Simulation summary

Formula	System	Theory	Remark	Result
bare NiSi (010) substrate (Pnma axes, b < a, c)	surface Si atom (bonded to 4 Ni and Si, and to Ru of the adsorbate; 0.1 Å above the adsorbate-free surface's top heavy atom) beside reacted RuCp2 (rearranged), areal coverage of 0.89 per square nanometer	PBEsol ΔSCF on r2SCAN+rVV10 geometries	its lab check passed, but had no case like this; the thin slab distorts; the surface is metastable, as it has a lower form; other products may be lower	Si 2p3/2 core-level binding energy relative to EF (calibrated against one experimental peak) 99.73 eV; Si 2p3/2 chemical shift referenced to the substrate's own Si 2p3/2 line -0.04 eV
clean c-TaN(100) with a distorted structure	Si atom (in SiH3; bonded to 3 H, and to 2 Ta of the surface; one of 2 alike) of reacted Si2H6 (split into 2 × SiH3 (on Ta)), areal coverage of 0.65 per square nanometer	PBEsol ΔSCF on r2SCAN+rVV10 geometries	its lab check passed, but had no case like this; the thin slab distorts; the surface is metastable, as it has a lower form; the slab is probably too thin, so it may be 0.4 eV off; other products may be lower	Si 2p3/2 core-level binding energy relative to EF (calibrated against one experimental peak) 100.15 eV
clean CoSi2(111) with the surface stacking sequence Si/Co/Si	surface Si atom (bonded to 3 Co and Si, and to Co of the adsorbate; 0.1 Å above the adsorbate-free surface's top heavy atom) beside reacted Co(CO)3(NO) (split into C2CoNO3 (on Co and Si) and CO (on Co)), areal coverage of 0.91 per square nanometer	PBEsol ΔSCF on r2SCAN+rVV10 geometries	its lab check passed, but had no case like this; other products may be lower	Si 2p3/2 core-level binding energy relative to EF (calibrated against one experimental peak) 99.32 eV; Si 2p3/2 chemical shift referenced to the substrate's own Si 2p3/2 line -0.25 eV
Si(100)-(2×1) with one NH2 and one H coadsorbed on each dimer in a non-alternating arrangement along the row	-	r2SCAN ΔSCF on r2SCAN+rVV10 geometries	-	interior Si 2p3/2 XPS peak position (ca. 6 Å deep) on a vacuum-referenced binding-energy scale calibrated with one measured line 103.25 eV